Crystal; Space group; Case; Theory; IP [eV]
rhombohedral MgO2Zn (11-20) surface; R-3m; film 4.5 angstroms in thickness; DFT (PBEsol); 4.5